We ran SCAN on the tantalum vanadium silicide TaV<sub>2</sub>Si<sub>6</sub> (space group C222, #21) (P = 7.5 GPa) and found that its DOS within ~0.2 eV of E<sub>F</sub> is 0.442 states/eV per atom.
When the hafnium platinum nickel silicide Hf<sub>2</sub>PtNiSi<sub>4</sub> (space group Pm, #6) ((001) in-plane biaxial strain of -1.5%) is calculated with r2SCAN, the mean atomic volume is 14.5 A^3/atom.
When Zr<sub>4</sub>Ti<sub>4</sub>CuAg<sub>3</sub> intermetallic (space group Cm, #8) is calculated with LDA, the DOS within ~0.4 eV of E<sub>F</sub> is 0.898 states/eV per atom.
When Ge<sub>2</sub>H<sub>12</sub>Al<sub>2</sub>N<sub>2</sub> (space group P2<sub>1</sub>/c, #14) is calculated with r2SCAN+rVV10, the calculated bandgap is 3.72 eV.